r2SCAN+rVV10 predicts that one Ne atom on free-standing monolayer h-BN with a four-atom hole (one N and its three neighbours) whose 6 rim atoms are replaced by O (remark: r2SCAN+rVV10 missed its lab check on the few such cases measured) has an energy relative to the free gas (at the transition state for passing through) of 0.15 eV, an adsorption energy (in its physisorption well, negative if bound) of -0.085 eV and a barrier to pass through the sheet from its physisorption well of 0.235 eV. ωB97M-V//ωB97X-D3(BJ) gives gaseous PtBr4 (name: platinum tetrabromide) (remark: not checked against measurements) an anion vertical detachment energy of 5.15 eV. rev-vdW-DF2 predicts that Mo((CH3)3CN)2(CH3NCH2)(N(CH3)2) adsorbed on Si-terminated hexagonal MoSi2(10-11) has a net Bader charge on the adsorbate of -1.85 e, a work function change on adsorption (one adsorbate per 1.78 nm²) of -1.42 eV and a highest harmonic wavenumber of the adsorbate of 3089 cm-1. RPBE + Boltzmann transport predicts that CaAg in Cmcm (remark: the same calculation in r2SCAN missed its lab check) has a phonon-limited resistivity at 295 K (along a) of 14.5 μΩ cm, a phonon-limited resistivity at 295 K (along b) of 11.7 μΩ cm, a phonon-limited resistivity at 295 K (along c) of 6.91 μΩ cm and a phonon-limited resistivity at 295 K (averaged over directions) of 10.0 μΩ cm. r2SCAN+rVV10 gives layered hexagonal (held flat) Al0.67Sc0.33N with La on 16.7% of the cation sites (clamped to the wurtzite phase's (0001) plane at +3% biaxial strain, one quasi-random Al24Sc16La8N48 cell) an effective coordination number of N of 3.5 and a mean bond length of N of 2.007 Å. HSE06 ΔSCF on r2SCAN+rVV10 geometries predicts that a C atom (in C5H5Mg; bonded to H, 2 C and Mg; one of 5 alike) of the adsorbed product of the step O-H* + MgCp2 → O-Mg(C5H5)* + CpH on hydroxylated MgO(111), with 13.1 bridging OH per nm² (coverage 1.09 per nm²) (remark: not checked against measurements; the product may have lower forms) has a core-level C 1s binding-energy shift (relative to C bonded to H, 2 C and Mg in gaseous MgCp2) of -2.59 eV. HSE06-D3(BJ)//r2SCAN+rVV10 predicts that the reaction Si-H* + AsH3 → Si-AsH2* + H2 on Si(100)-(2×1) with two H per dimer, one on each dimer atom (1.18 nm² surface unit cell) (remark: r2SCAN+rVV10 missed its lab check on barriers) has an activation barrier (from the adsorbed state) of 2.09 eV and a transition-state energy (relative to the separated reactants) of 1.76 eV. a mean-field microkinetic model on optB88-vdW//rev-vdW-DF2 (worse than guessing on published processes) gives thermal ALD of CoSi on Co/Si-terminated CoSi(100) using Co(CO)₃(NO), Si₂Cl₆ and H₂ in sequence (doses: 10 Pa for 2 s then 100 Pa for 10 s then 100 Pa for 10 s, with 5 s purges) (remark: this model missed its lab check; growth from the precursor alone may be false; the model has no sink for the precursor's carbon, so any that stays limits growth; saturation is unsure, as dense layers rebuild the surface; self-limited growth, off the film's composition) a net Co growth per cycle (200 °C) of 18 atoms/nm², a net Si growth per cycle (200 °C) of 0.52 atoms/nm², a net Co growth per cycle (300 °C) of 16 atoms/nm², a net Si growth per cycle (300 °C) of 2.5 atoms/nm², a net Co growth per cycle (400 °C) of 29 atoms/nm² and a net Si growth per cycle (400 °C) of 1.9 atoms/nm². scalar-relativistic r2SCAN predicts that a neutral Ar atom interacting with a neutral Cr atom in vacuum (lowest electronic state found, interaction energy divided by the bare nuclear Coulomb repulsion) (remark: not checked against measurements) has a screening function (3 Å apart) of 3.01e-05. r2SCAN ΔSCF on r2SCAN+rVV10 geometries predicts that a Si atom (in H8NSi3; bonded to 3 H and N; Si-N 1.77 Å) of reacted trisilylamine (split into H8NSi3 (on O and Zn) and H (on Ga)) on clean surface of InGaZnO₄ in the amorphous phase (adsorption density 0.86 nm⁻²) (remark: not checked against measurements; one small patch, and a learned potential made the glass; other products may be lower) has a core-level Si 2p3/2 binding-energy shift (relative to Si bonded to 3 H and N in gaseous SiH3(NSi2H6)) of 0.49 eV, an initial-state part of the Si 2p3/2 shift (relative to Si bonded to 3 H and N in gaseous SiH3(NSi2H6)) of 1.80 eV and a final-state (screening) part of the Si 2p3/2 shift (relative to Si bonded to 3 H and N in gaseous SiH3(NSi2H6)) of -1.31 eV. RPBE//rev-vdW-DF2 gives MoO(NH)* rearrangement to Mo(OH)N* over Mo/N-terminated β-Mo₂N(001) (remark: this method puts whole depositions too far uphill) a reaction energy (each species adsorbed separately) of 0.79 eV. r2SCAN predicts that a freestanding 0.73-nm-thick (110)-oriented thin film of Au in Fm-3m, No. 225 (5 monolayers, 300 K, transport along [1-10]) (remark: not checked against measurements) has a ballistic conductance per width of 8.94 G₀/nm, a ballistic conductance per cross-sectional area of 0.949 ×10¹⁵ S/m², a ratio to the bulk's ballistic conductance per area of 1.05 and a ratio to the bulk's conductivity (at the same constant relaxation time) of 1.03. B2GP-PLYP-D3(BJ)//ωB97X-D3(BJ) predicts that the gas-phase dissociative ionization e⁻ + Zn(OSiMe3) → Zn + OSiMe3⁺ (rearranged) + 2 e⁻ (remark: not checked against measurements) has a thermochemical threshold energy at 0 K of 8.01 eV. detailed balance with unit sticking on optB88-vdW//rev-vdW-DF2 predicts that CH₃F on W(110) (remark: the same calculation in rev-vdW-DF2 missed its lab check on binding energies) has a log10 of the desorption rate constant in s⁻¹ (200 °C) of 11.4, a log10 of the desorption rate constant in s⁻¹ (300 °C) of 11.9 and a log10 of the desorption rate constant in s⁻¹ (400 °C) of 12.2. r2SCAN on r2SCAN+rVV10 geometries predicts that (Y_Hf, V_O) defect pair at the 180° domain wall parallel to (010) in the polar orthorhombic Pca2₁ phase of Hf₀.₅Zr₀.₅O₂ (tetragonal displacement pattern kept, polar layers unshifted, cations ordered on alternate (001) planes, +1 charge state, defect at (x, y, z) = (0, 0, 0) and (-0.25, -0.25, -0.25) of the nonpolar parent cell, 3-fold O site, areal defect density 1/(53 Å²) on the wall) (remark: not checked against measurements; uncorrected for its images' field, which can attract the wall; the defect changes its form as the wall passes) has a size of its energy difference between the two domains of 0.067 eV. r2SCAN predicts that Cl at a Ni site of the [1-10] Σ9 (221) symmetric tilt grain boundary in NiAl with the CsCl structure (on a Ni site at a distance of 1.9 Å from the grain boundary plane, 1 solute atom per 0.74 nm² of boundary) (remark: not checked against measurements) has a segregation energy from a substitutional site in bulk NiAl (negative if bound) of -1.21 eV. r2SCAN+rVV10//rev-vdW-DF2 predicts that the elementary step CHC(O)O* + * → CC(O)O* + H* on Mo(110) (remark: not checked against measurements) has a reaction energy (each species adsorbed separately) of -0.40 eV. scalar-relativistic r2SCAN gives a neutral Na atom interacting with a neutral Ta atom in vacuum (most stable electronic state found, plus sign indicates excess positive charge on the Ta side) a dipole moment (0.6 Å apart) of -0.61 D, a dipole moment (0.7 Å apart) of -0.04 D, a dipole moment (0.8 Å apart) of -0.34 D, a dipole moment (0.9 Å apart) of -0.68 D, a dipole moment (1 Å apart) of -0.89 D and a dipole moment (1.1 Å apart) of -1.06 D. ωB97M-V//ωB97X-D3(BJ) gives gaseous SiH2(NHtBu)2 (name: bis(tert-butylamino)silane (BTBAS)) a N 2p share of the orbital emptied by vertical ionization of 76 %, a C 2p share of the orbital emptied by vertical ionization of 12 %, a H 1s share of the orbital emptied by vertical ionization of 6 % and a root-mean-square radius of the orbital emptied by vertical ionization of 2.1 Å. r2SCAN+rVV10 predicts that one H2O molecule in a-SiO₂ after densification (at the transition state in the bottleneck of one simulation cell, within a ring of 10 Si and 10 O, centered 1.91 Å from the nearest atom of the unperturbed glass, shortest contact H···O 1.69 Å) (remark: the glass is a bond-switching model) has a harmonic wavenumber of the guest with the glass held still (7th highest mode) of 360 cm-1 and a harmonic wavenumber of the guest with the glass held still (8th highest mode) of 290 cm-1. r2SCAN ΔSCF on HSE06 geometries gives a Ga atom (bonded to 4 O at 1.83 to 1.88 Å; 3.0 Å into the amorphous InGaZn4O7 from the interface) in a stack of a-Al₂O₃ on a-InGaZn₄O₇ (remark: atoms' shifts narrowly missed their lab check; one small model of the interface) a core-level Ga 2p binding-energy shift (relative to the mean line inside the amorphous InGaZn4O7) of 0.14 eV. HSE06 on r2SCAN+rVV10 geometries predicts that perovskite CaTiO3 with 1 Ta for Ti and 1 N for O in 8 formula units (lowest arrangement found, stress-free, space group P1) (remark: not checked against measurements) has a calculated band gap of 3.3 eV. ωB97X-D3(BJ) predicts that gaseous Hf(O)H2⁺ (doublet, rearranged, cation of: dihydridooxohafnium) has a lowest Hirshfeld spin population on one H atom of 0.00 and a highest Hirshfeld spin population on one H atom of 0.01. r2SCAN gives an O atom (bonded to 2 In and 1 Ga at 1.84 to 2.23 Å) in amorphous In-Ga oxide (In:Ga = 1:1) (defect-free, quenched sample 2) (remark: such values missed their lab check; a learned potential made the glass; the sign means little, as η is near 1) a quadrupole coupling C_Q of ¹⁷O of 4.17 MHz and a field-gradient asymmetry η of 1. PBEsol gives polar orthorhombic (space group No. 29) Hf₀.₅Zr₀.₅O₂ co-substituted with Gd (6.25% of cation sites) and Ge (3.12% of cation sites) plus compensating O-site vacancies (1.56% of O sites) (stress-free, one Zr₁₅Hf₁₄Gd₂GeO₆₃ SQS, homogeneous ferroelectric reversal along the tetragonal-mediated path) (remark: the same calculation in r2SCAN+rVV10 missed its lab check; real films switch at far lower fields) an intrinsic coercive field from the path's steepest slope (forward) of 7.8 MV/cm and an intrinsic coercive field from the path's steepest slope (backward) of 6.1 MV/cm. r2SCAN-D4//ωB97X-D3(BJ) gives O-atom loss on electron ionization of gaseous SOF₂ (products: SF₂⁺ + O + 2 e⁻) (remark: not checked against measurements) a thermochemical threshold energy at 0 K of 15.54 eV. rev-vdW-DF2//r2SCAN+rVV10 gives the reaction [C6H4N3]* + MoO2Cl2 → Cl* + [C6H4N3]MoO2Cl at a full inhibitor layer of benzotriazole (bound by benzotriazole + OH* → C6H4N3* + H2O; 3.6 per nm²), less one molecule per cell, on a-Al₂O₃ (7.2 OH/nm²) (1.11 nm² surface unit cell) (remark: not checked against measurements; one patch of a glass that a learned potential made; the slab has a lower form) a reaction energy (from the separated reactants to the adsorbed products) of -0.03 eV and a reaction energy (from the separated reactants to the separated products) of 0.80 eV. LAK predicts that YWC2 in Pnma (r2SCAN structure, axes b < a < c) has a mean Fermi velocity of 4.65 ×10⁵ m/s. HSE06 on r2SCAN geometries predicts that interstitial C at the C core of the basal 30° Shockley partial in SiC in P63mc (4H polytype, Burgers vector 1/3⟨1-100⟩, line along ⟨11-20⟩, glide plane (0001), core structure: glide set, with its core atoms paired along the line, one defect per 12.3 Å of line) (remark: not checked against measurements) has a transition level above the bulk valence band (0/-1, in the bulk) of 2.58 eV and a transition level above the bulk valence band (-1/-2, in the bulk) of 2.69 eV. RPBE//rev-vdW-DF2 predicts that the reaction CH3CH2CH* → CH3CH2C* + H* on Ir(111) (remark: not checked against measurements) has a reaction energy (each species adsorbed separately) of -0.95 eV. rev-vdW-DF2 on r2SCAN+rVV10 geometries predicts that one Bi atom on a free-standing trigonal-prismatic (1H) WS₂ monolayer with two adjacent S top-bottom pairs missing (remark: not checked against measurements) has a barrier to pass through the sheet from where it lands of 4.80 eV. HSE06 on r2SCAN+rVV10 geometries gives the polar o-phase of ZrO₂ (Pca2_1) with Sn substituting 3.12% of the cations and 3.12% of the O sites left vacant without charge compensation (stress-free, one SQS (Zr₃₁SnO₆₂), homogeneous switching, polar layers become spacers and spacers become polar) a calculated band gap (at the transition state) of 2.4 eV.